First-principles data

The (20-1) surface of MnTe2S6 (C2/m) (ending in 2 S over S, from the bulk band edges) was studied in hybrid DFT (HSE06), where its EA equals 5.57 eV.
Within r2SCAN+rVV10, BaMg2Sb2(103) (I4/mmm) (outermost layer Mg, subsurface Sb, from the bulk band edges) is found to have an EA of 3.13 eV.